First-principles data

Formula & Symmetry & Case & Theory & Remark & Result \\
\hline
Ag (metallic silver) & Fm$\bar{3}$m & freestanding 0.71-nm-thick (111)-oriented thin film, 3 layers of atoms, upper face decorated with ordered chlorine adatoms at an areal density of 6.9 nm⁻² & r2SCAN meta-GGA & this method missed its lab check on elements' work functions & (Φ$_{top}$ + Φ$_{bottom}$)/2 5.33 eV \\
amorphous Ga-Zn oxide (Ga:Zn = 5:1) & - & H atom (neighbours Ga at 1.55 Å (which has 3 O), Zn at 2.23 Å (4 O); nearest O at 2.40 and 2.64 Å) at an O vacancy holding one H (charge -1; as H on metal; the missing O was bonded to 3 Ga and 1 Zn; nearest metals Ga at 1.6 Å, Ga at 1.7 Å, Ga at 2.3 Å, Zn at 2.6 Å and Ga at 3.4 Å) & LAK on r2SCAN geometries & such values missed their lab check, which had only other elements; a learned potential made the glass; metals trap two of the electrons & NQCC C_Q for ²H 0.089 MHz; η$_{Q}$ 0.06 \\
gaseous BMe(OMe)2 & - & name: dimethoxy(methyl)borane & binary-encounter-Bethe (BEB) theory on G0W0 levels//ωB97X-D3(BJ) & not checked against measurements & total electron ionization cross section at 100 eV 14.1 Å²; total electron ionization cross section at 200 eV 11.5 Å²; total electron ionization cross section at 500 eV 6.89 Å²; total electron ionization cross section at 1000 eV 4.21 Å² \\
gaseous Cu(hfac)(vtms) & - & name: (hexafluoroacetylacetonato)(vinyltrimethylsilane)copper & G0W0@ωB97X-D3(BJ)//ωB97X-D3(BJ) & not checked against measurements & BE of occupied level 1 (levels counted from the highest, degeneracies grouped) 9.1 eV; BE of occupied level 2 (levels counted from the highest, degeneracies grouped) 9.3 eV; BE of occupied level 3 (levels counted from the highest, degeneracies grouped) 9.7 eV; BE of occupied level 4 (levels counted from the highest, degeneracies grouped) 10.3 eV; BE of occupied level 5 (levels counted from the highest, degeneracies grouped) 10.4 eV; BE of occupied level 6 (levels counted from the highest, degeneracies grouped) 10.8 eV \\
ZrSi$_{2}$ (zirconium disilicide) & Cmcm & Pd dissolved, element-rich limits at μ$_{i}$ = μ$_{i}$(pure element) or where a vacancy formation energy reaches zero, other compounds neglected & optB86b-vdW on r2SCAN geometries & the same calculation in r2SCAN missed its lab check & activation energy for Zr-vacancy-mediated diffusion at equilibrium under Zr-rich conditions, referenced to the most stable site 11.11 eV; activation energy for Si-vacancy-mediated diffusion at equilibrium under Zr-rich conditions, referenced to the most stable site 1.59 eV; activation energy for Zr-vacancy-mediated diffusion at equilibrium under Si-rich conditions, referenced to the most stable site 6.09 eV; activation energy for Si-vacancy-mediated diffusion at equilibrium under Si-rich conditions, referenced to the most stable site 2.59 eV \\
wurtzite ZnO & P63mc & Ag on Zn's site next to Mg on Zn's site, charge 0, spin 1/2, about C1 symmetry, nucleus: O with 3 Zn at 1.94 to 1.99 Å and 1 Ag at 2.08 Å, 2.08 Å from the atom with the most spin & PBEsol on HSE06 geometries & - & isotropic hyperfine interaction with the oxygen-17 nucleus -11.5 MHz; anisotropic ¹⁷O hyperfine coupling constant b (A∥ = a + 2b) -22.4 MHz; quadrupolar coupling constant χ of oxygen-17 -1.68 MHz; spin density integrated over the atom's Voronoi cell 0.141 electrons \\
hydroxylated monoclinic ZrO2(-111), with 4.5 bridging OH per nm² & - & Co atom (bonded to 7 C) of intact adsorbed CoCp(CO)2, coverage 0.75 per nm² & PBEsol ΔSCF on r2SCAN+rVV10 geometries & not checked against measurements; less sure for a transition metal in a compound & ΔBE(Co 2p3/2) relative to Co coordinated to 7 C in gaseous CoCp(CO)2 -0.39 eV \\
clean rhodium (111) surface & - & ordered monolayer of the phosphonic acid C12H24F3O3P (R-PO(OH)2 → RPO3H* + ½ H2, R = 12,12,12-trifluorododecyl) & BEEF-vdW on rev-vdW-DF2 geometries & not checked against measurements; a small difference, which magnifies errors & ΔE$_{rxn}$ per additional molecule for a coverage change from 3.22 to 4.02 nm⁻² (exothermic if negative) -1.2 eV; ΔE$_{rxn}$ per additional molecule for a coverage change from 4.02 to 4.60 nm⁻² (exothermic if negative) -1.6 eV \\
a-InGaO (In:Ga = 2:1) & - & O atom (bonded to 3 In; 3.80 Å from the defect) at an O vacancy holding two H (charge 0; as two H on metals; the missing O was bonded to 2 In and 1 Ga; nearest metals Ga at 1.9 Å, In at 2.0 Å, In at 2.1 Å, In at 3.4 Å and In at 3.8 Å) & HSE06 on r2SCAN geometries & such values missed their lab check; a learned potential made the glass; the structure isn't a minimum in HSE06; includes a lasting rearrangement of the glass & oxygen-17 quadrupolar coupling C_Q 5.77 MHz \\
OH-terminated MgO(111) with a bridging OH density of 13.1 nm⁻² & - & C atom (bonded to 3 H and N; C-N 1.45 Å; one of 6 alike) of intact adsorbed Hf(NMe2)4, surface concentration Γ = 1.09 nm⁻² & r2SCAN+rVV10 & - & shortest C-H bond distance 1.09 Å; length of the longest carbon–hydrogen bond 1.10 Å; vertical position with respect to the top non-H surface atom prior to adsorption 2.9 Å \\
PtAl$_{2}$ (platinum dialuminide) & Fm$\bar{3}$m & Ag diffusion by exchange with a vacancy, substituting for Al, as a complex with a vacant Al site & r2SCAN meta-GGA & this method missed its lab check & activation energy of diffusion at a fixed vacancy concentration 0.96 eV \\
ZrSiO4 & I41/amd & N on O's site next to N on O's site, charge 0, atom: Zr with 2 N at 2.07 to 2.24 Å and 6 O at 2.10 to 2.41 Å, 2.1 Å from the defect & r2SCAN meta-GGA & - & ground-state Bader charge of Zr 2.61 e; shift in the QTAIM atomic charge of Zr from its value in the defect-free crystal -0.14 e \\
α-quartz SiO2 & P3221 & C on Si's site next to Hf on Si's site, charge +1, spin 1/2, about C1 symmetry, nucleus: Si with 4 O at 1.61 to 1.62 Å, 3.94 Å from the atom with the most spin & DD-PBE0 on HSE06 geometries & the isotropic part lacks core polarization & isotropic hyperfine interaction with the ²⁹Si nucleus 0.94 MHz; anisotropic ²⁹Si hyperfine constant b (A∥ = a + 2b) -0.24 MHz \\
[Fe(C$_{4}$H$_{14}$N$_{3}$)(OH)(H$_{2}$O)$_{3}$]3+ cation in aqueous media & - & octahedral, sextet, ligand bound by 2 amine N, protonated at amine N; ligand, in any protonation state: diethylenetriamine & B3LYP-D4/C-PCM with no outer waters & - & d$_{min}$(Fe–Namine) 2.163 Å; longest iron–amine N bond length 2.199 Å; r(Fe-OH) 1.868 Å; shortest Fe–O(water) distance 2.100 Å; maximum Fe–O(water) bond length 2.131 Å \\
H_i near the interfaces of ZrO$_{2}$ with a SiO$_{2}$ interlayer on Si(001) & - & 0.4 Å into the amorphous ZrO2 from interface 2, the first interface of SiO2 with ZrO2, bonded to 1 O at charge +1, bonded to 2 Zr at charge -1, Fermi level at the VBM of Si, against H2 molecules & r2SCAN meta-GGA & one site in one model; includes a wider rearrangement of the stack; not checked against measurements & formation energy (q = +1) 0.00 eV \\
TiN(111) with a complete NH monolayer at the would-be N positions & - & C atom (bonded to 3 H and Al; one of 3 alike) of intact adsorbed AlMe3, surface concentration Γ = 1.08 nm⁻² & r2SCAN ΔSCF on r2SCAN+rVV10 geometries & not checked against measurements; an idealized termination & initial-state part of the C 1s shift (relative to C bonded to 3 H and Al in gaseous AlMe3, after adding the adsorbate-free surface's work function) -1.70 eV \\
clean C(001)-2×1 (diamond) & - & neutral As atom on C's site, surface supercell of 1.01 nm² & r2SCAN+rVV10 & a carrier lies partly on the slab's underside; the reference's carrier lies at the surface, so it depends on that one's depth & mean bond length of As to its host neighbors in the third layer, inter-row site 1.81 Å; mean nearest-neighbour As–host distance in the fourth atomic layer, between dimer rows 1.81 Å; d$_{avg}$ of the As–host bonds with As in atomic layer 6 1.77 Å \\
C on Si's site near the interface of nitrided SiO2 on the polar faces of 4H-SiC & - & 5.6 Å into the amorphous SiO2 from interface 2, the C face, (000-1), of 4H-SiC against nitrided SiO2, at a site bonded to 4 O, Fermi level at the VBM of 4H-SiC, against graphite and Si & HISS & one site in one model; not checked against measurements & formation energy (q = 0) 7.38 eV \\
NbSi$_{2}$ (niobium disilicide) & P6$_{2}$22 & freestanding 0.78-nm-thick (10$\bar{1}$1)-oriented thin film, 20-layer slab, Si-terminated on both sides, outermost Si–Si interlayer spacing 0.67 Å before relaxation, transport along [11$\bar{2}$$\bar{3}$] at 300 K & PBEsol on rescaled r2SCAN geometries & not checked against measurements; partly reconstructed from the ideal cut & ballistic conductance per width G/W at -0.2 eV relative to the Fermi level 2.49 G₀/nm; ballistic conductance per width G/W at -0.1 eV relative to the Fermi level 1.54 G₀/nm; ballistic conductance per width G/W at +0.1 eV relative to the Fermi level 2.30 G₀/nm; ballistic conductance per width G/W at +0.2 eV relative to the Fermi level 2.73 G₀/nm \\
the gas-phase oxidative addition PtCl2(CO)2 + Cl2 → PtCl4(CO)2 & - & - & PBE0-D3(BJ)//ωB97X-D3(BJ) & the same calculation in ωB97M-V missed its lab check on transition metals' reaction enthalpies; the path may end in a higher isomer of the product & heat of reaction ΔH at 298 K -13.2 kJ mol⁻¹ \\
zinc-blende gallium monophosphide & F$\bar{4}$3m & defect pair of an interstitial H atom and a vacant P site, charge 0, C2v symmetry, local vibrational mode: the highest of 3 & r2SCAN meta-GGA & the cell may be too small; may depend on the cell's size and k-points & KE(defect H)/KE(mode) 0.97; angle between ⟨110⟩ and the displacement of the defect H atom 1 deg \\
the reaction SiBrI* → SiBr* + I* on Si-terminated C54-TiSi2(111) & - & - & harmonic transition-state theory on rev-vdW-DF2 & this method missed its lab check on barriers; no saddle, as the path falls straight to the products & log10(k$_{f}$/s⁻¹) at 200 °C 11.1; log10(k$_{f}$/s⁻¹) at 300 °C 11.4; log10(k$_{f}$/s⁻¹) at 400 °C 11.5; base-10 logarithm of the per-site reverse rate constant in s⁻¹ at 300 °C and unit coverages 10.1 \\
Ni(PF$_{3}$)$_{4}$* → Ni(PF$_{3}$)$_{3}$* + PF$_{3}$* on H-precovered (11.0 nm⁻²) Al/Ni-terminated NiAl(110) & - & A = 1.64 nm² & harmonic transition-state theory on RPBE//rev-vdW-DF2 & may be too fast, as any rise to the separated fragments isn't counted & log10 of the unblocked reaction probability per gas-surface encounter at 300 °C (no blocking by the layer) -17.0 \\
(111) facet of CdF$_{2}$ & - & reaction Cd* + 2 F* + pyridine(g) → Cd vacancy + CdF2(py)(g) (py = pyridine) at a top Cd atom (originally bonded to 7 F), cell area 1.50 nm² & rev-vdW-DF2//r2SCAN+rVV10 & not checked against measurements & energy of the overall reaction per atom removed 2.91 eV \\